compound, symmetry, system, theory, result
TiNb₃C₂N₂, No. 160, -, r2SCAN meta-GGA, density of states within about 0.4 eV of the Fermi level 0.310 states/eV per atom
MgAlB₄, No. 191, "(112̄0) surface, 6.1 Å thin film", TASK, work function 4.38 eV